Computed values

* Mn2BaNAs [I4mm]: M06-SX magnetic moment per atom 1.55 μB/atom